- Pd_6 on TiN(111):O, with O in all sites of the next N layer, lowest-energy structure found, unreacted with the surface: DFT-PBEsol (remark: the same calculation in r2SCAN+rVV10 missed its lab check; an idealized termination) per-atom dissociation energy of the supported cluster into isolated adatoms 0.91 eV, energy to remove one atom from the cluster as an isolated adatom 1.50 eV, formation energy per atom with respect to bulk metal 1.77 eV, average binding energy per atom of the supported cluster, free-atom reference (positive = bound) 2.68 eV, E_4 + E_2 − E_N (adsorbed clusters, N the total number of atoms) 2.33 eV, E_3 + E_3 − E_N (adsorbed clusters, N the total number of atoms) 3.39 eV
- W_6 on bare La2O3(0001) (hexagonal phase), lowest-energy structure found, unreacted with the surface: rev-vdW-DF2 (remark: the same calculation in r2SCAN+rVV10 missed its lab check; rests on an intact structure that is metastable against reacting with the surface; the program warned about an electronic state) per-atom dissociation energy of the supported cluster into isolated adatoms 3.08 eV, energy to remove one atom from the cluster as an isolated adatom 4.06 eV, formation energy per atom with respect to bulk metal 2.77 eV, average binding energy per atom of the supported cluster, free-atom reference (positive = bound) 5.96 eV, E_4 + E_2 − E_N (adsorbed clusters, N the total number of atoms) 4.99 eV, E_3 + E_3 − E_N (adsorbed clusters, N the total number of atoms) 4.96 eV
- cluster of 4 W atoms on Si(111) with each top Si atom bonded to one CH3, lowest-energy structure found, unreacted with the surface: rev-vdW-DF2 (remark: the same calculation in r2SCAN+rVV10 missed its lab check; the intact adatom is only metastable; rests on an intact structure that is metastable against reacting with the surface) per-atom dissociation energy of the supported cluster into isolated adatoms 4.04 eV
- Mg5/Pt(111), lowest-energy structure found, unreacted with the surface: DFT-PBEsol (remark: the same calculation in r2SCAN+rVV10 missed its lab check) per-atom dissociation energy of the supported cluster into isolated adatoms -0.26 eV, energy to remove one atom from the cluster as an isolated adatom -0.39 eV, formation energy per atom with respect to bulk metal -1.28 eV, average binding energy per atom of the supported cluster, free-atom reference (positive = bound) 3.00 eV, E_3 + E_2 − E_N (adsorbed clusters, N the total number of atoms) -0.54 eV
- Rh_4/1T-PtSe2 (monolayer), lowest-energy structure found, unreacted with the surface: r2SCAN+rVV10 (remark: this method missed its lab check; rests on an intact structure that is metastable against reacting with the surface) per-atom dissociation energy of the supported cluster into isolated adatoms 0.60 eV
- a 3-atom Nb cluster on monolayer MoSe2, lowest form found, unreacted with the surface: DFT-PBEsol (remark: the same calculation in r2SCAN+rVV10 missed its lab check; the program warned about an electronic state) per-atom dissociation energy of the supported cluster into isolated adatoms 2.00 eV, formation energy per atom with respect to bulk metal 3.02 eV, average binding energy per atom of the supported cluster, free-atom reference (positive = bound) 4.69 eV
- Ru 2-mer on clean Ge(100) reconstructed p(2×2) with buckled dimers, best structure found, including reacted configurations: DFT-PBEsol (remark: the same calculation in r2SCAN+rVV10 missed its lab check; an atom lies within the surface; the lowest form lies wholly beneath the top layer; it reacts with the surface, and a lower structure may well be missing) per-atom dissociation energy of the supported cluster into isolated adatoms -0.67 eV, formation energy per atom with respect to bulk metal 0.69 eV, average binding energy per atom of the supported cluster, free-atom reference (positive = bound) 7.08 eV
- Sn_2/1T-HfS2 (monolayer), lowest-energy structure found, unreacted with the surface: rev-vdW-DF2 (remark: the same calculation in r2SCAN+rVV10 missed its lab check) per-atom dissociation energy of the supported cluster into isolated adatoms -0.09 eV, energy to remove one atom from the cluster as an isolated adatom -0.18 eV